| formula | space group | functional | remark | ΔE_mix vs. Pm-3m La3AlO and Pm-3m La3CrO [meV/atom] |
|---|---|---|---|---|
| Al1 Cr1 La6 O2 | Fm-3m | WC | doubtful: it includes the strain energy of another functional's geometry | 14.28 |